Simulation summary

Task: estimate the RPBE ΔSCF on r2SCAN+rVV10 geometries result for a surface Cu atom (bonded to 9 Cu, and to Sb of the adsorbate; level with the adsorbate-free surface's top heavy atom; one of 3 alike) beside reacted SbI3 (split into Sb (on Cu) and 3 × I (on Cu)) on bare Cu(111) (coverage 1.14 per nm²) (remark: its lab check passed, but had no case like this; other products may be lower).
Answer: E_B(Cu 2p3/2) (E_F = 0, calibrated to one experimental line) 932.90 eV and copper 2p3/2 core-electron binding energy shift (ΔCEBE) from the same level in the substrate 0.08 eV